{"formula": "cubic Cs2KVBr6", "sg": "Fm-3m", "xc": "r²SCAN+U+rVV10", "energy above hull [meV/atom]": 20, "density [g/cm³]": 3.96}
{"formula": "C4H12I3O2S2Tl", "sg": "C2/c", "xc": "r²SCAN+rVV10", "energy above hull [meV/atom]": 129, "cohesive energy [eV/atom]": 3.54, "density [g/cm³]": 3.15, "formation energy with spin-orbit coupling [eV/atom]": -0.311}